First-principles data

We ran DFT (r2SCAN) on Na substituting for Ir in IrSn2 (Fm-3m) (1 in 8) and found that its a is 6.442 Å, its doped-site bond distance d_avg, averaged over the 8 nearest neighbours is 2.956 Å and its volume change per atom is 3.522 %. We ran DFT (r2SCAN) on Cu substituting for Ni in NiF2 (Cmmm) (1 in 8) (remark: doubtful) and found that its calculated maximum gap around the Fermi energy is 1.592 eV and its calculated energy gap between occupied and unoccupied states is 0.780 eV. Experiment gives undoped NiF2 (P42/mnm) a band gap of 9.0 eV. When Ge on the Ni site (Ge_Ni) in NiTi2 (Fd-3m) (1 in every 8 substituted) is calculated with MACE-MPA-0 (machine-learned potential), the ΔE_sub is -0.6 eV. When Ge4Se3Te (P21/m) is calculated with HSE12s, the calculated smallest direct gap is 1.116 eV. When the (10-10) surface of InCoSc3 (P6_3/mmc) (t_film = 17.7 Å) is calculated with hybrid DFT (HSE06), the calculated energy band gap is 0.0 eV. We ran r²SCAN+rVV10 on Mn4OsGe (Cmmm) and found that its mean density of states in a window of roughly ±0.4 eV centred on EF is 0.657 states/eV per atom, its spin polarization around the Fermi energy is 1.06 % and its largest on-site spin moment is 3.459 μ_B. We ran PBEsol+DMFT on a neutral Se vacancy (next to 3 Mo) in Mo3ReS4Se4 (Pmm2) (24-atom cell) and found that its maximum PM-phase persistent d-shell moment is 0.172 μ_B and its highest instantaneous on-site magnetic moment of the d electrons is 1.782 μ_B. When Au2Pd2W (Cm) is calculated with rSCAN, the mean density of states in a window of roughly ±0.4 eV centred on EF is 0.587 states/eV per atom. When the (100) surface of AgPdSrAs2 (P4/nmm) (t_film = 8.8 Å) is calculated with PET-OMat-S (machine-learned potential), the surface formation energy is 0.7 J/m². When a substitutional Zr impurity at the Am site in AmSb (No. 166) (substituted fraction x = 1/14) is calculated with DFT (PBEsol), the spin polarization around the Fermi energy is 7.70 %, the total spin moment per cell is 6.561 μ_B and the largest on-site spin moment is 6.212 μ_B. When K2Rb2HClBr2 (P2/m) is calculated with DFT (PBEsol), the energy of mixing ΔE_mix (reference states: K4HClBr2 and Rb4HClBr2, both in space group P2/m) is 9.360 meV atom⁻¹. When a neutral Ni vacancy (V_Ni) in SnNiNb (P6_3/mmc) (simulation box of 36 atoms) is calculated with HISS, the mean density of states in a window of roughly ±0.4 eV centred on EF is 0.417 states/eV per atom. When RhNbAs (Pnma) is calculated with optB86b-vdW (remark: doubtful: it includes the strain energy of another functional's geometry), the formation energy from the elements is -0.6 eV atom⁻¹. When the (001) surface of pyrite-type GeN2 (Pa-3) (t_film = 9.4 Å) is calculated with DFT (r2SCAN), the calculated smallest direct gap is 2.092 eV. We ran DFT (PBEsol) on the (100) surface of FeMn3 (I4/mmm) (t_film = 3.5 Å) (remark: doubtful) and found that its surface formation energy is 3.4 J/m². When the (10-10) surface of Ga2Cu3Pd4 (P-3m1) (t_film = 3.6 Å) is calculated with DFT (PBEsol), the calculated energy band gap is 0.0 eV. We ran MACE-MPA-0 (machine-learned potential) on Cd on the Lu site (Cd_Lu) in C-type Lu2Si2O7 (1 in every 6 substituted) and found that its ΔE_sub is 7.7 eV. When ZnAu2MgBa (I-4m2) is calculated with DFT-LDA, the mean density of states in a window of roughly ±0.2 eV centred on EF is 0.407 states/eV per atom. We ran DFT (r2SCAN) on the (11-20) surface of GaAuZr4N2 (P-6m2) (t_film = 6.5 Å) and found that its calculated energy band gap is 0.0 eV. When CuLa2Si2 (C2/m) is calculated with r²SCAN-L, the mean density of states in a window of roughly ±0.4 eV centred on EF is 0.616 states/eV per atom. When the (010) surface of Ge5Si (P2_1/m) (6.0 Å thick hydrogen-passivated film) is calculated with DFT (PBEsol), the E_vac − E_VBM is 4.6 eV. When the (010) surface of PtNa2S2 (Immm) (t_film = 9.9 Å) is calculated with DFT (r2SCAN), the average nearest-neighbor distance ⟨dNN⟩ is 2.537 Å, the film thickness measured between the outermost atomic centers is 9.641 Å and the min. internuclear distance is 2.336 Å. We ran DFT (PBEsol) on the (100) surface of InGa4As4Sb (Imm2) (4.1 Å film) and found that its E_vac − E_VBM is 4.9 eV. When a neutral O interstitial in SmC3O6H3 (R3m) (26-atom cell, from the pure elements) is calculated with DFT (PBEsol), the energy of formation is -2.3 eV.